First-principles data

r2SCAN molecular dynamics gives one impact of a neutral 25 eV Ne atom on bare W(110) (incident along the normal, aimed at a point 0.1 Å from the highest W atom, on a line that passes 0.10 Å from W at the top and 1.48 Å from W 2.1 Å below the top, slab at 0 K, depths below the host's highest atom, negative above it) (remark: one trajectory, not a mean) a distance from the projectile to the nearest atom at 27.3 fs of 2.31 Å, a distance from the projectile to the nearest atom at 32.4 fs of 3.10 Å and a distance from the projectile to the nearest atom at 37.4 fs of 3.88 Å.